Simulation summary

OH-terminated α-cristobalite SiO2(101) bearing 4.9 single Si–OH groups per square nanometer, surface O atom (bonded to Si, and to W of the adsorbate; 0.1 Å above the adsorbate-free surface's top heavy atom) beside the adsorbed product of the step O-H* + WF6 → O-WF5* + HF, areal coverage of 0.61 per square nanometer by r2SCAN ΔSCF on r2SCAN+rVV10 geometries (remark: its lab check passed, but had no case like this; the product may have lower forms) => O 1s core-level binding energy (CLBE, from the surface's pre-adsorption vacuum level, aligned to one measured peak) 538.62 eV, ΔBE(O 1s) vs. the substrate peak 0.65 eV, O 1s BE shift from the substrate line (initial-state part only) 1.34 eV, screening component of the substrate-referenced oxygen 1s binding-energy shift -0.69 eV